{"formula": "Zn2SnO4 (P4122) with Ce replacing 6.25% of the Zn atoms, i.e. 1.5×10²¹ Ce atoms per cm³", "case": "charge-neutral periodic doping, site bonded to 4 oxygen atoms, cell fixed to the undoped r2SCAN lattice, dopant site symmetry 2, no spin-orbit interaction", "xc": "HSE06 on r2SCAN geometries", "remark": "this method missed its lab check", "ΔEBM (pristine host, rigid-band model, equal electron density) [eV]": 1.384, "electron optical mass (pristine host, rigid-band model, same carrier concentration) [m_e]": 0.454, "unscreened ħω_p (undoped host, rigid bands, same electron concentration) [eV]": 2.17}
{"formula": "V2N", "sg": "P-31m", "case": "Ag migration by the interstitial mechanism", "xc": "r²SCAN", "q_Bader(Ag) at the transition state [e]": -0.74, "m_Ag at the TS [μ_B]": 0, "transition-state relaxation volume [Å3]": 19.7, "minimum Ag-V distance at the transition state [Å]": 2.28, "minimum Ag-N distance at the transition state [Å]": 2.39}
{"formula": "WCl5 adsorbed on bare bixbyite Y2O3(111)", "case": "coverage 0.52 per nm², intact", "xc": "r2SCAN+rVV10", "deformation energy of the surface [eV]": 1.93, "deformation energy of the adsorbate [eV]": 1.80, "interaction energy of the deformed adsorbate and surface [eV]": -8.14, "non-local van der Waals contribution to the adsorption energy [eV]": -0.56, "zero-point energy change upon adsorption (ΔZPE) [eV]": 0.02, "largest harmonic wavenumber of the adsorbed species [1/cm]": 392}
{"formula": "cubic Ga7AlAs8", "sg": "F-43m", "case": "Pb on the Ga site (PbGa), atomically ordered alloy, substitution at the 4a Wyckoff site, 4 neighbouring As atoms, average site–As distance 2.46 Å", "xc": "r2SCAN with HSE06 band edges", "remark": "such peaks were too low in GaN; this method missed its lab check on levels", "emission peak energy for radiative hole capture in charge state 0 [eV]": 1.13}
{"formula": "hexagonal La2O3", "case": "Zr–O defect pair (Zr_La–O_i), q = +1, 6-coordinate O site, point group C1", "xc": "r²SCAN", "O–O bond length at the defect [Å]": 1.460, "net μ_spin [μ_B]": 0}
{"formula": "gas-phase dissociative ionization e⁻ + Ti(OtBu)4 → Ti(OtBu)3 + OtBu⁺ (rearranged) + 2 e⁻", "xc": "r2SCAN-D4//ωB97X-D3(BJ)", "remark": "not checked against measurements", "reaction threshold energy from thermochemistry at 0 K [eV]": 10.20}
{"formula": "interstitial H in amorphous In-Hf-Zn oxide (In:Hf:Zn = 3:1:2)", "case": "charge -1, with H bonded to Zn at 1.70 Å, Zn at 1.74 Å, and 2.59 Å from the nearest O", "xc": "r²SCAN", "remark": "a learned potential made the glass; this method's wavenumbers just missed their lab check", "harmonic ν_max of H [1/cm]": 1423, "H Bader charge [e]": -0.48}
{"formula": "wurtzite AlN", "sg": "P63mc", "case": "Mg–Ti defect pair (MgAl–TiAl), charge +1, spin 1/2, about Cs symmetry, nucleus: Al with 4 N at 1.89 Å, 2.87 Å from the atom with the most spin", "xc": "HSE", "remark": "rough, as it's sensitive to the k-mesh; the isotropic part lacks core polarization", "²⁷Al Fermi contact coupling A_iso [MHz]": 8.61, "axial part b of the aluminum-27 hyperfine interaction (A∥ = A_iso + 2b) [MHz]": 0.45}
{"formula": "amorphous phase of In-Ga-Zn-O with 1:3:6 cation stoichiometry", "case": "Zn atom (bonded to 4 O; 3.39 Å from the defect) (the higher in coupling of 2 such) at an O vacancy holding one H (charge -1; as H on metal; the missing O was bonded to 1 Ga and 2 Zn; nearest metals Ga at 1.8 Å, Zn at 1.9 Å, Zn at 2.5 Å, Ga at 2.9 Å and Zn at 3.4 Å)", "xc": "r²SCAN", "remark": "such values missed their lab check; a learned potential made the glass; it may ionize in a larger cell; metals trap two of the electrons, and in HSE06 such forms are almost never as stable as charge +1", "⁶⁷Zn quadrupole coupling constant (C_Q) [MHz]": 19.9, "η (EFG)": 0.66}
{"formula": "2H-MoTe2 (space group P63/mmc) doped with 1.6×10²¹ cm⁻³ arsenic occupying 6.25% of the tellurium sites", "case": "bulk layered material, ordered neutral dopants, lattice constants fixed at pristine r2SCAN+rVV10 values, SOC neglected", "xc": "TASK on r2SCAN+rVV10 geometries", "remark": "not checked against measurements; its carriers are neither clearly free nor bound; the valence band edge is ill-defined", "energy of the lowest VBM-derived level in the doped crystal relative to the undoped VBM [eV]": -0.398, "share of the valence-band-edge spectral weight in the lowest split level [%]": 34, "doping-induced shift of the second-lowest sublevel of the split valence band edge [eV]": 0.455, "weight of the second-lowest split VBM level in the spectral function [%]": 59}
{"formula": "amorphous SiOCN with 11 at.% H (Si40O40N18C10H14 model)", "case": "reaction Si-C + H2S → Si-SH + H-C of one molecule with one Si-C bond, at a single typical bond 1.86 Å long, where the attacked Si has 2 Si–O, 1 Si–N and 1 Si–C bonds and the leaving C has 2 C–H and 2 C–Si bonds, the reacting one at 109°, 110° and 112° to the others", "xc": "PBE0-D3(BJ) on r2SCAN+rVV10 geometries", "remark": "not checked against measurements; the glass is a bond-switching model", "insertion energy of the intact molecule from the gas phase to a site beside the bond in the empty glass [eV]": -0.67}
{"formula": "bare TiN(100) surface", "case": "ordered monolayer of the alcohol C12H26O (R-OH → RO* + ½ H2, R = dodecyl), 3.74 molecules/nm², 1 per cell", "xc": "rev-vdW-DF2", "n(gauche) for the tail bonds [per cell]": 0, "average number of bonds formed with the substrate [per molecule]": 1, "bond distance between the adsorbate O and the surface Ti [Å]": 1.84}
{"formula": "Si", "sg": "Fd-3m", "case": "ordered alloy with N substituting for 1 of 16 Si atoms, R3m Si15N cell, zero net charge, (111)[11-2] shear deformation with all other strains free to relax", "xc": "r²SCAN", "remark": "the structure may change to another form before the highest stress; the cell distorts with no load, and only one orientation of that was followed", "shear stress based on instantaneous area at a shear strain γ of 16.6% [GPa]": 3.65, "shear stress based on instantaneous area at a shear strain γ of 20.1% [GPa]": 4.38, "shear stress based on instantaneous area at a shear strain γ of 23.6% [GPa]": 4.98, "shear stress based on instantaneous area at a shear strain γ of 27.1% [GPa]": 5.48, "shear stress based on instantaneous area at a shear strain γ of 30.6% [GPa]": 5.82, "shear stress based on instantaneous area at a shear strain γ of 34.1% [GPa]": 5.86}
{"formula": "the aqueous oxidation of the Si-Si bond of Si(OH)-Si at a corner of a ten-atom cage cut from silicon and capped with H, as on a (111) face (a cluster model of silicon) by H2O2 with HCl", "case": "3 further explicit waters, etchant at 1 mol/L, its parts already together, multistep oxidation", "xc": "ωB97M-V/C-PCM//B3LYP-D4", "remark": "this method missed its lab check", "Δ‡G at 25 °C (greatest increase from the reactants or any preceding local minimum) [kJ/mol]": 120.5, "log₁₀(k_TST/s⁻¹) per bond (25 °C, [preassociated etchant] = 1 M)": -8.3}
{"formula": "Ga-Zn-O in the amorphous phase (Ga:Zn at. ratio 2:1)", "case": "O atom (neighbours Ga at 1.87 Å (which has 4 O), Ga at 1.90 Å (4 O), Ga at 1.91 Å (4 O); 2.51 Å from the defect) at an O vacancy (charge 0; the missing O was bonded to 2 Ga and 1 Zn; nearest metals Ga at 1.6 Å, Zn at 1.8 Å, Ga at 2.3 Å, Ga at 2.5 Å and Zn at 3.4 Å), spectrum broadened by 1 eV, photon energies calibrated using the experimental ZnO peak", "xc": "r2SCAN with half a core hole", "remark": "not checked against measurements; a learned potential made the glass", "cross section at the 1st of 3 maxima in the O K-edge NEXAFS spectrum [Mb]": 1.23, "absolute height of the 2nd of 3 peaks in the oxygen K-edge absorption spectrum [Mb]": 1.18, "peak absorption cross section σ_peak at the oxygen K edge (3rd peak out of 3) [Mb]": 1.09}
{"formula": "hydroxylated α-Al2O3(0001), with 15.3 bridging OH per nm²", "case": "reaction O-H* + V(NMe2)4 → O-V(NMe2)3* + HNMe2 (first ligand exchange), 1.37 nm² cell", "xc": "r2SCAN+rVV10", "remark": "not checked against measurements", "adsorption energy of the reactant before it reacts (negative values mean binding) [eV]": -0.81, "ΔE_rxn from the separated reactants to the separated products [eV]": -0.78, "energy of reaction from isolated reactants to isolated products, at the best site identified [eV]": -0.90, "ΔE_rxn from the separated reactants to the adsorbed products, prior to desorption [eV]": -1.34, "desorption energy of the volatile product [eV]": 0.55}